Within r²SCAN, a (102)-oriented tetragonal CuZnS2 surface (space group I-42d) is found to have a surface energy γ of 0.5 J/m².

Within r²SCAN+rVV10, against HSE06's band edges, As on Se's site in Li3CaAlTe2Se2 (space group Pnma) is found to have a dopant acceptor ionisation energy from the valence-band edge of 1.06 eV and a depth of the defect's deepest level from the nearer band edge of 1.06 eV.